{"compound": "α-cristobalite SiO2(101) surface with 4.9 single silanol groups per nm²", "system": "C atom (in C4H13N2Zr; bonded to 3 H and N; C-N 1.45 Å; one of 3 alike) of the adsorbed product of the step O-Zr(NMe2)3* → O-ZrH(NMe2)2* + MeN=CH2 (earlier: Zr(NMe2)4 binds at O-H and loses NMe2 as HNMe2), coverage 0.61 per nm²", "method": "HSE06 ΔSCF on r2SCAN+rVV10 geometries", "remark": "its lab check passed, but had no case like this; the product may have lower forms", "core-level C 1s binding energy (from the vacuum level of the adsorbate-free surface, calibrated to one measured line) [eV]": 290.88}